Calculated properties

With LDA, we obtain for the (010) surface of Ag2InSe2S (Cc) (12.5 Å film) a vacuum work function of 5.9 eV.
Calculations on the (10-10) face of Y3PtPd2Sn3 (P-62m, no. 189) (thickness t = 12.9 Å) with r2SCAN+SOC yield a vacuum work function of 3.2 eV.
Calculations on the (11-20) face of Zr2Ni4ZnAl (P-3m1, no. 164) (thickness t = 10.1 Å) with HSE yield a vacuum work function of 4.2 eV.
Calculations on the (100) face of YMnFeSi2 (I-4m2, no. 119) (thickness t = 3.8 Å) with LDA yield a vacuum work function of 3.9 eV.